DFT results

crystal; case; functional; remark; result
hydroxylated monoclinic HfO2(-111), with 2.3 terminal OH and 2.3 bridging OH per nm²; "surface Hf atom (bonded to 6 O, and to Cl of the adsorbate; 1.6 Å below the adsorbate-free surface's top heavy atom) beside the adsorbed product of the step O-H* + HfCp2Cl2 → O-Hf(C5H5)2Cl* + HCl, coverage 0.76 per nm²"; HSE06 ΔSCF on r2SCAN+rVV10 geometries; "its lab check passed, but had no case like this; the product may have lower forms; less sure for a transition metal in a compound"; Hf 4f7/2 core-level shift with respect to the substrate line 0.28 eV
dried amorphous SiO2, with strained, exposed Si and 1.4 free OH per nm²; Hf atom (bonded to 4 Cl, and to O of the surface) of intact adsorbed HfCl4, coverage 0.69 per nm²; PBEsol ΔSCF on r2SCAN+rVV10 geometries; "not checked against measurements; one small patch, and a learned potential made the glass; the surface is metastable, as it has a lower form; at best metastable, as a reacted form is lower; less sure for a transition metal in a compound"; Hf 4f7/2 binding energy shift relative to Hf bonded to 4 Cl in gas-phase HfCl4 -0.86 eV